Computed values

| Compound | Case | Theory | Remark | BE(Ir 4f7/2) relative to the Fermi edge with single-line experimental calibration [eV] | Ir 4f7/2 chemical shift referenced to the substrate's own Ir 4f7/2 line [eV] |
|---|---|---|---|---|---|
| Ir(111)-(2×2) with 0.25 ML of O in fcc sites | surface Ir atom (bonded to 9 Ir, and to S of the adsorbate; 1.1 Å below the adsorbate-free surface's top heavy atom) beside intact adsorbed EtSH, coverage = 0.98/nm2 | RPBE ΔSCF on r2SCAN+rVV10 geometries | its lab check passed, but had no case like this | 60.52 | -0.29 |